Formula; Space group; System; Functional; Remark; Result
the Σ57 (445)[1-10] symmetric tilt grain boundary in CsCl-type RuAl; -; -; LAK + Landauer transport; the same calculation in r2SCAN missed its lab check on pure metals' clean boundaries; "specific resistance 1.48 fΩ m²; mean electron reflection probability 67.3 %; Landauer conductance per area 0.4543 ×10¹⁵ S/m²"
amorphous In-Ga oxide (In:Ga = 1:5); -; "Ga atom (neighbours O at 1.81, 1.86, 1.88 and 1.89 Å; nearest metal Ga at 3.04 Å; 4.7 Å from the defect) at an O vacancy (charge +1; the missing O was bonded to 3 Ga; nearest metals Ga at 1.5 Å, Ga at 2.4 Å, Ga at 2.7 Å, Ga at 2.8 Å and Ga at 3.1 Å)"; HSE06 on r2SCAN geometries; "a learned potential made the glass; it may ionize in a larger cell; this form is never the stable one in HSE06"; "net s spin on the atom (in its PAW sphere) 0.010 electrons; net p spin on the atom (in its PAW sphere) 0.006 electrons; net d spin on the atom (in its PAW sphere) 0.001 electrons"
vacuum-separated HfO₂ (101) slab containing 8 cation planes and constructed from the non-centrosymmetric orthorhombic structure (space group Pca2_1); -; biaxially strained by +1.5%, bare surfaces, polar axis [001]; r2SCAN+rVV10; "not checked against measurements; it may have no barrier to the lower form; only metastable; the k-mesh can miss a band edge"; "ionisation energy (polarization's positive face) 4.66 eV; ionisation energy (polarization's negative face) 6.78 eV; electron affinity (polarization's positive face) 1.86 eV; electron affinity (polarization's negative face) 3.98 eV; calculated band gap (counting any surface states) 2.80 eV"
I⁻ + WI₂⁺ ion-pair channel of gas-phase WI₃ under electron impact; -; -; CCSD(T)//ωB97X-D3(BJ); not checked against measurements; thermochemical threshold energy at 0 K 7.68 eV
P42/nmc tetragonal HfO₂ containing 6.25% calcium and 6.25% molybdenum on the metal sites; -; fully relaxed Hf₂₈Ca₂Mo₂O₆₄ supercell, one special quasi-random structure; r2SCAN+rVV10; "not checked against measurements; the tetragonal cell is distorted, and is tetragonal only on average"; "shortest edge of the pseudocubic cell 5.074 Å; middle edge of the pseudocubic cell 5.101 Å; longest edge of the pseudocubic cell 5.164 Å"
gas-phase dissociative ionization e⁻ + V(OiPr)2 → V(OiPr) + OiPr⁺ (rearranged) + 2 e⁻; -; -; PBE0-D3(BJ)//ωB97X-D3(BJ); not checked against measurements; thermochemical threshold energy at 0 K 10.34 eV
(010) 180° DW in polar Pca21-phase Hf₀.₇₅₀Ce₀.₂₅₀O₂; -; tetragonal order parameter not reversed, polar layers in phase, one randomly generated arrangement with 216 sites; r2SCAN+rVV10; -; "lattice constant a (of a single domain) 5.307 Å; lattice constant b (of a single domain) 5.129 Å; lattice constant c (of a single domain) 5.171 Å"
amorphous Si₃N₄ with surface densities of 4.3 NH₂ and 4.3 NH per nm²; -; "reaction N-H* + MoO2(acac)2 → N-MoO2(acac)* + Hacac (MoO2(acac)2 = bis(acetylacetonato)dioxomolybdenum) at a full inhibitor layer of acetylacetone (enol) (bound by Hacac + NH2* → C5H7O2* + NH3; 3.4 per nm²), less one molecule per cell,, A = 1.16 nm², P = 10 Pa"; transition-state theory on optB88-vdW//r2SCAN+rVV10; "not checked against measurements; crowded by its periodic images; its edge-sharing tetrahedra may be unusually reactive; one patch of a glass that a learned potential made; the slab has a lower form; with estimated vibrations"; "Arrhenius activation energy of the reaction from the adsorbed state (250 °C) 1.97 eV; log10 of the rate constant of the reaction from the adsorbed state in s⁻¹ (250 °C) -7.3"
clean Mo(110); -; "reaction C6H6N* + H2 → aniline + H* at a full inhibitor layer of aniline (bound by aniline → C6H6N* + ½ H2; 2.6 per nm²), 1.54 nm² periodic slab model"; r2SCAN+rVV10; "this method missed its lab check on layers' densities and losses; a higher saddle may lie on the way"; "activation barrier (from the adsorbed state) 1.18 eV; transition-state energy (relative to the separated reactants) 1.12 eV"
pair of neutral F and Ni atoms in vacuum; -; lowest-energy spin-unrestricted solution found; scalar-relativistic r2SCAN; -; net number of unpaired spins (1.5 Å apart) 1
wurtzite GaN with B on 4.17% of the cation sites; -; (0001) film at +2% biaxial strain, one quasi-random Ga46B2N48 cell, uniform polarization reversal through the layered hexagonal structure; r2SCAN+rVV10; -; "spontaneous polarization (half the charge switched along c) 129.2 μC/cm²; mean travel of the anions relative to the cations 1.209 Å; effective charge of an anion over its travel -3.03 e"
c-[C(CHC)CHCHCHCH]* → CHCHC(CHC)CHCH* on Co(0001); -; -; RPBE//rev-vdW-DF2; not checked against measurements; reaction energy (each species adsorbed separately) 0.52 eV
4H-SiC; P63mc; interstitial Ag, net spin 1 μB at charge 0 and 0 μB at charge -1, in a metastable form at charge 0; HISS; "one charge is never the lowest (negative U); from an extrapolated curve; such barriers missed their lab check, and real ones can be far lower"; classical capture barrier from the configuration-coordinate curves (hole capture at charge -1) 2.37 eV
an isolated pair of neutral Al and Si atoms; -; lowest electronic state found, spin-unrestricted; scalar-relativistic r2SCAN; -; "net number of unpaired spins (1.1 Å apart) 1; net number of unpaired spins (1.2 Å apart) 1; net number of unpaired spins (1.3 Å apart) 1; net number of unpaired spins (1.4 Å apart) 1; net number of unpaired spins (1.5 Å apart) 1; net number of unpaired spins (1.6 Å apart) 1"
5-layer stack of BN in Ab Bc Ab Ca Ac stacking; -; stacking notation starts at the bottom, capitals mark anions; DFT (LDA); "not checked against measurements; the LDA lacks long-range dispersion"; interlayer binding energy (per interface) 10.23 meV/Å²
Hf₀.₅Zr₀.₅O₂:Mg (Pca2₁, 3.12% cation-site substitution, 1.56% of O sites vacant for charge balance); -; (001)-oriented film at -2% biaxial strain, single Zr₁₆Hf₁₅MgO₆₃ special quasirandom structure, lowest unconstrained polarization-switching path found for 32 formula units; HSE06 on r2SCAN+rVV10 geometries; "not checked against measurements; the path passes a structure below both polar states"; switching barrier 32.5 meV per formula unit
bare NiSi(010), in the setting Pnma, whose b is the shortest axis; -; "surface Si atom (bonded to H, 4 Ni and Si; 0.2 Å above the adsorbate-free surface's top heavy atom) beside reacted MeSH (split into CH3S (on Si) and H (on Si)), coverage 0.89 per nm²"; PBEsol ΔSCF on r2SCAN+rVV10 geometries; "its lab check passed, but had no case like this; the thin slab distorts; the surface is metastable, as it has a lower form; other products may be lower"; "core-level Si 2p3/2 binding energy (from the Fermi level, calibrated to one measured line) 99.33 eV; core-level Si 2p3/2 binding-energy shift (relative to the substrate's own line) -0.43 eV"
diamond cubic elemental silicon; No. 227; substitutional germanium dopant, charge state q = 0; DFT-PBEsol; -; on-site force constant of Ge (in any direction) 12.4 eV/Å²
non-crystalline In–Ga–Zn oxide with [In]:[Ga]:[Zn] = 1:2:1; -; "Ga atom (bonded to 4 O; 2.83 Å from the defect) at an O vacancy (charge +2; the missing O was bonded to 3 Ga; nearest metals Ga at 2.5 Å, Ga at 2.6 Å, Ga at 2.8 Å, Zn at 3.5 Å and Ga at 3.6 Å)"; HSE06 on r2SCAN geometries; "such values missed their lab check; a learned potential made the glass; includes a lasting rearrangement of the glass"; quadrupole coupling C_Q of ⁷¹Ga 34.6 MHz
the gas-phase ion-pair formation e⁻ + SnH2(AsH3) → SnH2⁻ + AsH3⁺ + e⁻; -; -; B2GP-PLYP-D3(BJ)//ωB97X-D3(BJ); not checked against measurements; thermochemical threshold energy at 0 K 9.12 eV
hydroxylated α-Al2O3(0001), with 15.3 bridging OH per nm²; -; "band of the Al-O stretch of OH bonded to two Al (mixed with the motion of the slab's own bonds; 2 modes per cell) at the reacting site after the step O-H* + O-HfCl3* → (O)2HfCl2* + HCl (earlier: HfCl4 binds at O-H and loses Cl as HCl), 1.4 nm² cell"; r2SCAN+rVV10; "such values missed their lab check in r2SCAN+rVV10; the product may have lower forms; less sure, as it couples to atoms that were held"; "harmonic wavenumber of the band's lowest mode 668 cm-1; harmonic wavenumber of the band's highest mode 678 cm-1; harmonic wavenumber (as seen by a field normal to the surface) 678 cm-1; harmonic wavenumber (as seen by a field parallel to the surface) 669 cm-1"
SiBr₃CH₃(ads) on the mixed Mo–Si termination of tetragonal MoSi₂(110); -; -; detailed balance with unit sticking on optB88-vdW//rev-vdW-DF2; the same calculation in rev-vdW-DF2 missed its lab check on binding energies; "log10 of the desorption rate constant in s⁻¹ (200 °C) -7.0; log10 of the desorption rate constant in s⁻¹ (300 °C) -2.8; log10 of the desorption rate constant in s⁻¹ (400 °C) 0.1"
non-crystalline In–Ga–Zn oxide with [In]:[Ga]:[Zn] = 5:1:6; -; "In atom (neighbours O at 2.13, 2.19, 2.23, 2.26 and 2.32 Å; H at 1.87 Å; nearest metal In at 3.29 Å; 1.87 Å from the defect) at interstitial H (charge -1; as H on metal; nearest metals In at 1.9 Å, In at 1.9 Å, In at 2.8 Å, Zn at 3.0 Å and Zn at 3.2 Å)"; r2SCAN ΔSCF; "not checked against measurements; a learned potential made the glass; usually not the lowest form at this charge; without the cell's charged background, about 0.2 eV higher per unit of positive charge"; core-level In 3d binding-energy shift (relative to its element's mean in the defect-free film) 0.16 eV
oxygen vacancy (V_O) close to the interface between amorphous HfO₂ and amorphous InGaZnO₄; -; 0.0 Å into the amorphous HfO2 from interface 1, at a site bonded to 2 Hf + 1 In + 1 Zn, Fermi level at the VBM of amorphous InGaZnO4, against O2 molecules; HISS; "one site in one model; includes a wider rearrangement of the stack; not checked against measurements"; formation energy (charge 0) 3.45 eV
decomposition of surface-bound CH₃C(CH₂)(O)C(CH)CH₂ to surface-bound CH₃C(CH)(O)C(CH)CH₂ and hydrogen adatom on Ru(10-11); -; -; r2SCAN+rVV10//rev-vdW-DF2; not checked against measurements; reaction energy (each species adsorbed separately) -0.04 eV
SiH₃Cl on amorphous SiO₂ with 4.1 OH/nm²; -; molecularly adsorbed at 0.69 per nm²; r2SCAN+rVV10; "one small patch, and a learned potential made the glass; the surface is metastable, as it has a lower form"; "shortest nonbonded distance from adsorbate Si to surface O 3.07 Å; largest change in Si-Cl bond length on adsorption 0.037 Å; largest change in Si-H bond length on adsorption -0.004 Å"
tetragonal niobium trialuminide; No. 139; complex of one Al atom on an Nb site and one Nb vacancy, Strukturbericht D0_22; r2SCAN + transition-state theory with r2SCAN vibrations; this method missed its lab check on diffusion in compounds; log10 of the defect's own diffusion coefficient in cm²/s at 300 °C (along c) -50.8
wurtzite Al0.67Sc0.33N with Lu on 8.33% of the cation sites; -; stress-free, one quasi-random Al28Sc16Lu4N48 cell, single domain; DFT (LDA); not checked against measurements; "piezoelectric constant e33 3.04 C/m²; piezoelectric constant e31 -0.83 C/m²; piezoelectric constant e15 -0.24 C/m²; piezoelectric constant e31,f of a clamped film -3.43 C/m²"
clean W(110); -; "methoxo(methyl)bis(methylcyclopentadienyl)hafnium adsorbed on a full inhibitor layer of trimethoxy(propyl)silane (bound by Si(nPr)(OMe)3 → SiC5H13O2* + CH2O* + ½ H2; 2.0 per nm²), 1.48 nm² periodic slab model"; r2SCAN+rVV10; -; "shortest distance from the molecule's C to an inhibitor's H 2.64 Å; height of the precursor's Hf above the undisturbed layer's top heavy atom 0.9 Å; net Bader charge of the adsorbed molecule 0.02 e"
O loss from adsorbed MoON to give MoN* and O* on β-Mo₂N(001) with Mo/N termination; -; -; harmonic transition-state theory on rev-vdW-DF2; this method missed its lab check on barriers; "log10 of the forward rate constant in s⁻¹ (200 °C) 0.2; log10 of the forward rate constant in s⁻¹ (300 °C) 2.5; log10 of the forward rate constant in s⁻¹ (400 °C) 4.0; log10 of the backward rate constant in s⁻¹ (300 °C, per site at unit coverages) 9.3"
pristine Ru(0001) compared to a-Ta₂O₅ with a surface OH density of 4.7 per nm²; -; initial uptake of bis(acetylacetonato)dicarbonylruthenium with no inhibitor, precursor pressure of 10 Pa; transition-state theory on optB88-vdW//r2SCAN+rVV10 (no better than guessing on published processes); "r2SCAN+rVV10 missed its lab check on sticking probabilities; first steps on ideal surfaces, not a film's selectivity; one patch of a glass that a learned potential made; the slab has a lower form; this approach missed its lab check on selectivity; uptake on Ru(0001) may be too high; uptake on Ta2O5 may be too low"; "log10 of the uptake rate on Ru(0001) over that on Ta2O5 (150 °C) 0.0; log10 of the uptake rate on Ru(0001) over that on Ta2O5 (350 °C) 4.4"
pristine monoclinic ZrO₂(-111); -; "Si atom (in Cl4Si2; bonded to 2 Cl and Si, and to O of the surface; one of 2 alike) of reacted Si2Cl6 (split into Cl4Si2 (on O and Zr) and 2 × Cl (on Zr)), adsorbate coverage of 0.75 per nm²"; r2SCAN+rVV10; other products may be lower; "shortest bond length Si-Cl 2.03 Å; longest bond length Si-Cl 2.05 Å; bond length Si-Si 2.34 Å; bond length Si-O (to the surface) 1.61 Å; height above the adsorbate-free surface's top heavy atom 1.7 Å"